When Pt$_{6}$RhIr in P$\bar{6}$m2 is calculated with PBEsol, the density of states N(E) averaged over approximately E$_{F}$ ± 0.2 eV is 1.836 states/eV per atom.